polar orthorhombic (Pca21) ZrO2 with Sr on 3.12% of the cation sites and compensating vacancies on 1.56% of the O sites (film orientation (001), biaxial strain +2%, alloy model: one Zr31SrO63 SQS, domain state: single, tensor axes: 1 = long axis, 3 = P direction from the fluorite reference) was studied in DFT (LDA) (remark: not checked against measurements), where its elastic stiffness constant C44 equals 79 GPa, its elastic stiffness constant C55 equals 72 GPa and its elastic stiffness constant C66 equals 99 GPa.
Within harmonic transition-state theory on r2SCAN+rVV10//rev-vdW-DF2, the reaction Sc(C2H5)Cp2* → ScCp2* + C2H5* on Al/Sc-terminated Al3Sc(111) (remark: the same calculation in rev-vdW-DF2 missed its lab check on barriers; the saddle has no imaginary mode on a rigid slab) is found to have a 200 °C forward rate constant, log10(k/s⁻¹) of 12.7, a 300 °C forward rate constant, log10(k/s⁻¹) of 12.7, a 400 °C forward rate constant, log10(k/s⁻¹) of 12.7 and a log10 of the reverse rate constant in s⁻¹ at 300 °C, per site at unit coverages of 7.5.
Within HSE06-D3(BJ)//r2SCAN+rVV10, the etch step (*Ge)(*GeCl)(*Si)SiCl + Cl2(g) → (*Ge)(*GeCl)SiCl2 + *SiCl (Cl2 breaking the Si-Si back bond) on Si0.5Ge0.5(100)-(2×1), with one Cl on each dimer atom (A = 1.22 nm² per surface cell) (remark: not checked against measurements; one random arrangement of the alloy) is found to have an energy of adsorption before the reaction step (negative if bound) of -0.21 eV and a reaction energy ΔEr from the isolated reactants to the product of -1.73 eV.
Within r2SCAN+rVV10, a short-circuited TiB2(0001)/Al0.75Sc0.25N(0001)/TiB2(0001) capacitor with a wurtzite film and Ti-terminated electrodes (8 cation planes thick, ordered alloy with zigzag chains of the rarer cation, AlB2-type TiB2 strained to fit the film, abrupt single-domain model, planes counted from the interface that the polarization points away from) (remark: not checked against measurements; the electrode is strained by up to 6.8%) is found to have a cation ⟨q_Bader⟩ in cation layer 7 of 2.26 e and a cation ⟨q_Bader⟩ in cation layer 8 of 1.51 e.
Within B3LYP-D4/C-PCM, the third transition state in the aqueous cleavage of the Si-N bond of Si(OH)2-NH in the ring Si(OH)2NH(SiH2NH)2 (a cluster model of silicon nitride) by H3PO4 (3 further explicit waters, etchant at 1 mol/L, associative path; at this point: Si-N breaks) is found to have a Si–N distance to the leaving group of 2.668 Å and an absolute value of the imaginary frequency of 84 cm-1.
Within CCSD(T)//ωB97X-D3(BJ), the loss of F⁻ from CoFCl2 on gas-phase electron attachment to leave neutral CoCl2 (remark: not checked against measurements) is found to have a thermochemical threshold at 0 K of -0.45 eV.
Within scalar-relativistic r2SCAN, an isolated neutral Na–I atom pair (different orbitals for different spins, lowest state found) is found to have a N↑ − N↓ at 1.8 Å separation of 0.00, a N↑ − N↓ at 2 Å separation of 0.00 and a N↑ − N↓ at 2.2 Å separation of 0.00.
an isolated neutral H–Au atom pair (lowest-energy state found, classical scattering from the repulsive branch, as a function of c.m. collision energy) was studied in scalar-relativistic Hartree-Fock (remark: not checked against measurements), where its transport cross-section σtr at E = 100 eV equals 1.18 Å², its transport cross-section σtr at E = 300 eV equals 0.599 Å², its transport cross-section σtr at E = 1000 eV equals 0.235 Å² and its transport cross-section σtr at E = 3000 eV equals 0.0867 Å².
H hopping along the Rh/TiN coincidence interface (Rh(111) ∥ TiN(111), N-terminated) (16:13 lattice match, 13.9° rotation, strains of -0.4% and -0.4% in TiN) was studied in DFT (r2SCAN) (remark: this method missed its lab check; an idealized interface), where its activation energy Q for diffusion parallel to [-101], incl. any defect formation equals 0.32 eV, its activation energy Q for diffusion parallel to [1-21], incl. any defect formation equals 0.32 eV, its change in diffusion activation energy from bulk to boundary (direction of lowest activation energy) equals -0.05 eV and its segregation-corrected activation energy difference, Qgb + E_seg − Q_bulk (easiest direction) equals -0.08 eV.
P_Al in C16 CuAl2 was studied in RPBE (remark: not checked against measurements), where its minimum principal component of the elastic dipole tensor (positive = expansive) equals -3.2 eV, its middle principal value of the elastic dipole tensor Pij (positive = expands the crystal) equals -2.0 eV and its largest eigenvalue of the defect force-dipole tensor (positive when the defect expands the lattice) equals 1.0 eV.
Within ωB97M-V//ωB97X-D3(BJ), the gas-phase dissociative ionization e⁻ + SnEt2Cl2 → SnEtCl2⁺ + C2H5 + 2 e⁻ (remark: not checked against measurements) is found to have a thermochemical threshold at 0 K of 10.37 eV.
Within PBE0-D3(BJ)/SMD//B3LYP-D4 with no outer waters, the reaction [Cd(H2O)7]²⁺ + C3H3N2⁻ ⇌ [Cd(C3H4N2)(OH)(H2O)4]⁺ + 2 H2O in aqueous solution (ligand, in any protonation state: imidazole) (remark: the same calculation in ωB97M-V/SMD missed its lab check; the method's mean absolute error on like measurements is 8.8 log units) is found to have a log₁₀ K_bind (25 °C) of 13.5.
Within BEEF-vdW + harmonic transition-state theory on rescaled rev-vdW-DF2 geometries and vibrations, outward transport of boron atoms at the Al3Ta (110) facet terminated by aluminum (1.4 B atoms/nm², from the most stable subsurface site within 2.15 Å of the surface to the most stable surface site) (remark: not checked against measurements; a lower route may have been missed; the saddle leads to a state with a displaced host atom) is found to have a decadic logarithm of the 200 °C rate coefficient in s⁻¹ of 0.4, a decadic logarithm of the 300 °C rate coefficient in s⁻¹ of 2.6 and a decadic logarithm of the 400 °C rate coefficient in s⁻¹ of 4.2.
The reaction O-H* + AlMe2(OiPr) → O-AlMe2* + iPrOH (AlMe2(OiPr) = isopropoxodimethylaluminium) on Cu2O(100) surface bearing 5.6 bridging OH groups per nm², representing the native oxide of copper (1.43 nm² periodic slab, gas held at 10 Pa) was studied in transition-state theory on rev-vdW-DF2//r2SCAN+rVV10 (remark: not checked against measurements), where its Ea for desorption of the gaseous product (Arrhenius, 250 °C) equals 1.06 eV and its lg(k_des/s⁻¹) for gaseous product desorption, T = 250 °C equals 7.1.
The band of the antisymmetric Ga-N stretch of NH bonded to three Ga (mixed with the skeletal bend at NH bonded to three Ga; 2 modes per cell) at the reacting site after the step H2O(g) → OH* + H* (at two bonded surface atoms (bare Ga and bare N)) on clean GaN(10-10) (A_cell = 1.3 nm²) was studied in r2SCAN+rVV10 (remark: the product may have lower forms), where its bond length averaged over the stretching bonds equals 1.945 Å and its Cartesian harmonic force constant k coupling the two atoms along their bond equals 8.9 eV/Å².
Within PBE0-D3(BJ)/SMD//B3LYP-D4, the aqueous cleavage of the Si-O bond of Si(OH)2-O in the ring Si(OH)2O(Si(OH)2O) (a cluster model of strained SiO2) by water (3 further explicit waters, in pure water, associative path) (remark: this method missed its lab check) is found to have a ΔG‡(25 °C, largest rise from reactants or any earlier minimum) of 19.9 kJ/mol and a log10 of the Eyring rate constant per bond (s⁻¹) in pure water at 25 °C of 9.3.
Within PBE0-D3(BJ)/SMD//B3LYP-D4, the aqueous cleavage of the In-O bond of In(OH)2(H2O)-OZn(OH)(H2O)2 (a cluster model of an oxide of In, Ga, Zn or Sn, such as IGZO or ITO) by H3PO4 (extra explicit waters: 3, etchant: 1 M, path: new group binds to the metal first) (remark: this method missed its lab check; includes the metal's uptake of water; the metal may hold too few waters; forms with a further bridge, which can be much lower, were left out) is found to have a ΔGRC relative to isolated reactants (T = 25 °C) of -55.6 kJ/mol, a relative Gibbs energy of TS1 (In-O formation, 25 °C, separated reactants taken as zero) of -32.4 kJ/mol, a Gibbs free energy at 25 °C of intermediate Int1 (after the metal binds a new ligand other than water, before bond cleavage) referenced to the infinitely separated reactants of -72.3 kJ/mol, a Gibbs free energy change at 25 °C from the separated reactants to the second intermediate, with the bond intact and a new non-water ligand on the metal center of -55.3 kJ/mol, a free energy at 25 °C of the third activated complex (cleavage of the In-O bond) with the separated reactants taken as zero of -48.0 kJ/mol and a Gibbs free energy of the product complex relative to the separated reactants at 25 °C of -60.7 kJ/mol.
Within r2SCAN+rVV10, polar orthorhombic (Pca21) ZrO2 with Ba on 3.12% of the cation sites and compensating vacancies on 1.56% of the O sites (film orientation (111), -2% biaxial strain, Zr31BaO63 simulation cell, one quasi-random structure) is found to have a cell volume normalized per cation site of 33.38 Å3, an average anion off-centering along the polar direction, relative to the fluorite sites of 0.310 Å and a mean biaxial stress (tension positive) of -8.0 GPa.
gaseous MoCl4(OH)⁻ (triplet, anion of: tetrachloro(hydroxo)molybdenum) was studied in ωB97X-D3(BJ), where its zero-point energy equals 0.525 eV, its ω_min (harmonic) equals 79 cm-1 and its highest harmonic frequency ω_max equals 3755 cm-1.
H interstitial in amorphous In-Zn-O (In:Zn = 1:3) (simulation cell of 153 atoms, sample ID 1, Fermi level at the conduction band bottom, energies vs. ½H2) was studied in HSE06 (relaxed in HSE06) (remark: a learned potential made the glass; not checked against measurements), where its site-minimum formation energy, charge +1 equals -1.18 eV and its formation energy at the energetically preferred site for net charge -1, taking only the hydride form for the -1 state equals 1.05 eV.
Within HSE06 (partly with r2SCAN force constants) + T-matrix and Boltzmann transport, interstitial F in BN [F-43m] (charge +1, no free-carrier scattering, 1e20 defects/cm³) (remark: the same calculation in r2SCAN missed its lab check on dopants that give free carriers; the defect's scattering is probably a little low; from a small supercell, whose images affect the defect strongly) is found to have a lattice thermal conductivity κL at 300 K for a boundary mean free path of 20 nm of 60.1 W/m-K, a lattice thermal conductivity κL at 300 K for a boundary mean free path of 100 nm of 158 W/m-K and a lattice thermal conductivity κL at 300 K for a boundary mean free path of 1000 nm of 315 W/m-K.
Within B3LYP-D4/C-PCM, the third intermediate in the aqueous cleavage of the Si-O bond of Si(NHSiH3)(OSiH3)(OH)-OSiH3 (a cluster model of silicon oxynitride) by water (3 further explicit waters, in pure water, associative path; at this point: adduct) is found to have a Si–O distance to the leaving group of 1.995 Å.
Mg on Ru's site at the coherent twin boundary on (111) in Ru [No. 225] was studied in RPBE on r2SCAN geometries (remark: not checked against measurements; the reference site may not be converged), where its E_seg at the site nearest the fault plane, negative for binding equals 0.177 eV and its segregation energy at the lowest-energy site near the fault (negative = bound) equals -0.106 eV.
The reaction SiH4(g) + H* → SiH3* + H2(g) (exchange with a surface group; the molecule's Si atom gives one of its own H atoms to the leaving group, and takes the surface's) at a surface Si atom on H-covered Si(001)-2×1, strained by −1.5% in its plane (lateral cell area of 2.29 nm²) was studied in rev-vdW-DF2//r2SCAN+rVV10 (remark: not checked against measurements), where its surface reaction barrier from the adsorbed reactant, E_act equals 2.28 eV, its apparent barrier referenced to separated reactants equals 2.10 eV, its energy barrier of the reverse surface reaction, from adsorbed products equals 2.34 eV and its overall kinetic barrier for reaction and desorption (largest cumulative climb between any state and a later one) equals 2.28 eV.